Computed values

Calculations on As substituting for P (site 7 of 7) in In4Ga3P7 [R3m] (1 in 21) with r2SCAN+rVV10 yield a substitution energy of 0.12 eV. With r²SCAN, we obtain for substitutional P on the As site (PAs) in tetragonal Ba2As [I4/mmm] (1 out of 10) a substitution energy of 0.35 eV.